Calculated properties

Task: estimate the DFT (r2SCAN) result for tetragonal Ru2 Si2 Tb1 (I4/mmm) (remark: 4f moments left out).
Answer: net magnetic moment μ 0.00 μB per atom

Task: estimate the DFT (r2SCAN) result for ReRh2Ir (P3m1).
Answer: net magnetic moment μ 0.00 μB per atom

Task: estimate the DFT (r2SCAN) result for monoclinic Hf2 S6 Tl1 Zr1 (Cm).
Answer: net magnetic moment μ 0.00 μB per atom

Q: What does DFT (PBE) give for BaPt2 (P6/mmm)?
A: The net magnetic moment μ is 0.00 μB per atom.

Q: What does r2SCAN+rVV10 give for triclinic Cd1 Li3 O5 Ta1 (P-1)?
A: The net magnetic moment μ is 0.00 μB per atom.

Task: estimate the DFT (r2SCAN) result for YCu2 (Imma).
Answer: net magnetic moment μ 0.00 μB per atom

Q: What does DFT (PBE) give for cubic Ni2 Si1 Zr1 (Fm-3m)?
A: The net magnetic moment μ is 0.00 μB per atom.

Q: What does DFT (r2SCAN) give for TiP-type ZrAs (P63/mmc)?
A: The net magnetic moment μ is 0.00 μB per atom.

Q: What does DFT (r2SCAN) give for monoclinic Ir1 O6 Sr2 Ta1 (C2/m)?
A: The net magnetic moment μ is 0.00 μB per atom.

Task: estimate the DFT (r2SCAN) result for tetragonal B2 Ir3 Mg1 (I-4m2).
Answer: net magnetic moment μ 0.00 μB per atom

Q: What does DFT (r2SCAN) give for monoclinic ordered Rb0.5Li0.5F (C2/c)?
A: The net magnetic moment μ is 0.00 μB per atom.

Q: What does DFT (r2SCAN) give for tetragonal Al2 Ge2 K1 Rb1 (P4mm)?
A: The net magnetic moment μ is 0.00 μB per atom.

Q: What does DFT (PBEsol) give for LaAgSi (I41md)?
A: The net magnetic moment μ is 0.00 μB per atom.

Task: estimate the DFT (r2SCAN) result for tetragonal C2 Hf1 Nb1 (P4/mmm).
Answer: net magnetic moment μ 0.00 μB per atom

Q: What does r2SCAN+rVV10 give for Na3Ca2BiO6 (Fddd)?
A: The net magnetic moment μ is 0.00 μB per atom.

Task: estimate the DFT (r2SCAN) result for hexagonal Cd3 P3 Pr1 (P63/mmc) (remark: 4f moments left out).
Answer: net magnetic moment μ 0.00 μB per atom

Q: What does DFT (r2SCAN) give for cubic Pt6 Sn1 Zr1 (Fm-3m)?
A: The net magnetic moment μ is 0.00 μB per atom.

Task: estimate the DFT (r2SCAN) result for tetragonal Re1 Si3 W1 (P4/nmm).
Answer: net magnetic moment μ 0.00 μB per atom

Task: estimate the DFT (r2SCAN) result for tetragonal Dy1 Ga4 Ti2 (I4/mmm) (remark: 4f moments left out).
Answer: net magnetic moment μ 0.00 μB per atom

Q: What does r2SCAN+rVV10 give for BiTe2 (C2/m)?
A: The net magnetic moment μ is 0.00 μB per atom.

Q: What does DFT (r2SCAN) give for cubic Al20 Ba1 Ti2 (Fd-3m)?
A: The net magnetic moment μ is 0.00 μB per atom.

Q: What does DFT (PBEsol) give for cubic B1 Pd6 Sr2 (Fm-3m)?
A: The net magnetic moment μ is 0.00 μB per atom.

Task: estimate the DFT (r2SCAN) result for tetragonal Se2 Th1 U1 (P4/mmm).
Answer: net magnetic moment μ 0.00 μB per atom

Q: What does DFT (r2SCAN) give for orthorhombic Cu5 K1 S3 (Pmma)?
A: The net magnetic moment μ is 0.00 μB per atom.